{"compound": "Pr2O2S(0001) covered by CrB(010), lattice match 3", "method": "r2SCAN+rVV10", "remark": "this method failed a lab check: work of separation", "work of interfacial separation [J m-2]": 1.98}
{"compound": "LaYO3(100) covered by cubic GeTe(110)", "method": "r2SCAN+rVV10", "work of interfacial separation [J m-2]": 1.08, "shortest interfacial contact distance [Å]": 1.92, "interface dipole [eV]": 1.81}
{"compound": "Zr3O(11-23)/ZnTe(100) stack", "method": "r2SCAN+rVV10 with HSE06 band edges", "remark": "this method failed a lab check: a barrier's change between two metals on one substrate", "Schottky barrier Φ_n [eV]": 0.713, "Schottky barrier Φ_p [eV]": 1.32}
{"compound": "Fm-3m RbCl(100) on P31c Si3N4(10-10)", "method": "r2SCAN+rVV10 with HSE06 band edges", "ΔE_v (RbCl relative to Si3N4) [eV]": -1.49, "ΔE_c (RbCl relative to Si3N4) [eV]": -1.34}
{"compound": "Ru(0001) covered by ZrRu(100), lattice match 2", "method": "r2SCAN+rVV10", "work of interfacial separation [J m-2]": 4.61, "shortest interfacial contact distance [Å]": 2.61, "CPD [eV]": -0.903}
{"compound": "Ir-Pt compound IrPt2", "space_group": "Cmcm, no. 63", "method": "DFT (r2SCAN)", "elastic shear modulus [GPa]": 111, "Young's modulus E [GPa]": 297}
{"compound": "P63/mmc Mg(0001) on P4/nmm Ba2OTe(001)", "method": "r2SCAN+rVV10", "shortest interfacial contact distance [Å]": 2.98, "interface dipole [eV]": 1.01}
{"compound": "tetragonal ZrO2(101) covered by hexagonal MoTe2(0001)", "method": "r2SCAN+rVV10", "work of interfacial separation [J m-2]": 0.514, "shortest interfacial contact distance [Å]": 3.26, "interface dipole [eV]": -0.504}
{"compound": "Au(001) deposited on Mo2C(110)", "method": "r2SCAN+rVV10", "work of separation (WoS) [J m-2]": 3.29, "interfacial work of adhesion (bounded above by 2γ of the metal) [J m-2]": 2.79, "contact angle θ [deg]": 0, "interfacial distance [Å]": 1.77}
{"compound": "Fm-3m Au(111) on Fdd2 TiP2S6(100)", "method": "r2SCAN+rVV10", "shortest interfacial contact distance [Å]": 2.46, "interface dipole [eV]": 0.0291}
{"compound": "Rh-Ir compound Rh3Ir5", "space_group": "P4/mmm, no. 123", "method": "DFT (r2SCAN)", "magnetic moment per atom [μB/atom]": 0.00}
{"compound": "Sr on GaAs(001)", "method": "DFT (r2SCAN)", "interface energy [J m-2]": -2.94}
{"compound": "I-42m Cu2ZnGeSe4(101) on F-43m CuI(110)", "method": "r2SCAN+rVV10 with HSE06 band edges", "ΔE_v (Cu2ZnGeSe4 relative to CuI) [eV]": -0.206, "ΔE_c (Cu2ZnGeSe4 relative to CuI) [eV]": -1.97}
{"compound": "In0.1875Al0.25Ga0.5625As/Al0.4375Ga0.5625As on GaAs(001)", "method": "HSE06+SOC", "ΔE_c (Al0.4375Ga0.5625As relative to In0.1875Al0.25Ga0.5625As) [eV]": 0.303, "ΔE_v (In0.1875Al0.25Ga0.5625As relative to Al0.4375Ga0.5625As) [eV]": 0.184, "computed band gap E_g of In0.1875Al0.25Ga0.5625As [eV]": 1.43, "computed band gap E_g of Al0.4375Ga0.5625As [eV]": 1.92}
{"compound": "Sb2S3(101)/Sb2Se3(101) heterojunction, lattice match 2", "method": "r2SCAN+rVV10 with HSE06 band edges", "ΔE_v (Sb2S3 relative to Sb2Se3) [eV]": -0.155, "ΔE_c (Sb2S3 relative to Sb2Se3) [eV]": 0.289}
{"compound": "In0.8125Al0.0625Ga0.125Sb/In0.8125Al0.0625Ga0.125As0.4375Sb0.5625 on In0.8125Al0.0625Ga0.125As0.4375Sb0.5625(001)", "method": "HSE06+SOC", "ΔE_c (In0.8125Al0.0625Ga0.125As0.4375Sb0.5625 relative to In0.8125Al0.0625Ga0.125Sb) [eV]": -0.373, "ΔE_v (In0.8125Al0.0625Ga0.125Sb relative to In0.8125Al0.0625Ga0.125As0.4375Sb0.5625) [eV]": 0.317, "computed band gap E_g of In0.8125Al0.0625Ga0.125Sb [eV]": 0.232, "computed band gap E_g of In0.8125Al0.0625Ga0.125As0.4375Sb0.5625 [eV]": 0.175}
{"compound": "ZnMoO4", "space_group": "P-1", "method": "DFT (r2SCAN)", "formation energy from the elements [eV/atom]": -1.98, "expt.": "formation enthalpy = -1.9687 eV/atom"}
{"compound": "Ta2C(10-10)/CsHgF3(100) stack", "method": "r2SCAN+rVV10 with HSE06 band edges", "remark": "this method failed a lab check: a barrier's change between two metals on one substrate", "Schottky barrier Φ_n [eV]": -0.241, "Schottky barrier Φ_p [eV]": 2.57}
{"compound": "hexagonal Co(0001) covered by RuO2(100)", "method": "r2SCAN+rVV10", "work of interfacial separation [J m-2]": 3.05, "shortest interfacial contact distance [Å]": 1.90, "CPD [eV]": 0.704}
{"compound": "Pm-3n Mo3Ga(111) on P21/m V2O5(001)", "method": "r2SCAN+rVV10", "shortest interfacial contact distance [Å]": 1.90, "interface dipole [eV]": -3.18}
{"compound": "La2SiO5(010) covered by Pt(111), lattice match 2", "method": "r2SCAN+rVV10", "shortest interfacial contact distance [Å]": 2.03, "interface dipole [eV]": 1.07}
{"compound": "Ti-W compound TiW7", "space_group": "P4/mmm, no. 123", "method": "the RPA on formation and cohesion (on r2SCAN's orbitals)", "cohesive energy E_coh from ACFDT-RPA [eV/atom]": 7.99}
{"compound": "monolayer MoSTe stacked on monolayer Bi2Te2S", "method": "HSE06 with r2SCAN's spin-orbit shift", "remark": "unreliable, as it has next to no gap", "computed band gap E_g of MoSTe [eV]": 1.49}
{"compound": "Nb3Si2(111) covered by FeAl3Si2(100)", "method": "r2SCAN+rVV10", "work of interfacial separation [J m-2]": 3.43, "shortest interfacial contact distance [Å]": 2.39, "CPD [eV]": 0.578}
{"compound": "ZrTe2(0001) covered by Al(110)", "method": "r2SCAN+rVV10", "work of interfacial separation [J m-2]": 0.574, "shortest interfacial contact distance [Å]": 2.77, "CPD [eV]": -0.909}
{"compound": "P-3m1 Hf2N2S(01-11) on P2/c Lu2WO6(001)", "method": "r2SCAN+rVV10 with HSE06 band edges", "ΔE_v (Hf2N2S relative to Lu2WO6) [eV]": 2.84, "ΔE_c (Hf2N2S relative to Lu2WO6) [eV]": -0.149}
{"compound": "RbTbS2(10-14)/WSe2(0001) heterojunction", "method": "r2SCAN+rVV10 with HSE06 band edges", "remark": "4f levels left out", "ΔE_v (RbTbS2 relative to WSe2) [eV]": -0.124, "ΔE_c (RbTbS2 relative to WSe2) [eV]": 1.59}
{"compound": "RbIO3(11-20) covered by Zr2InN(0001)", "method": "r2SCAN+rVV10", "remark": "this method failed a lab check: work of separation", "work of interfacial separation [J m-2]": 0.966}
{"compound": "Ru(10-10) covered by Ti2Se(010)", "method": "r2SCAN+rVV10", "work of interfacial separation [J m-2]": 4.37, "shortest interfacial contact distance [Å]": 2.24, "CPD [eV]": -1.18}
{"compound": "CuZn/a-SiO2 interface", "method": "DFT (r2SCAN)", "remark": "a learned potential made the glass", "effective work function [eV]": 4.15, "vacuum work function of the electrode cleaved from the insulator [eV]": 4.42, "work of separation W_sep without relaxation [J m-2]": 0.240}
{"compound": "BAs(110) covered by CdTe(110)", "method": "r2SCAN+rVV10", "work of interfacial separation [J m-2]": 0.727, "shortest interfacial contact distance [Å]": 2.38, "interface dipole [eV]": -0.739}
{"compound": "SrIn2O4(100) covered by Cu(111)", "method": "r2SCAN+rVV10", "remark": "this method failed a lab check: work of separation", "work of interfacial separation [J m-2]": 1.92}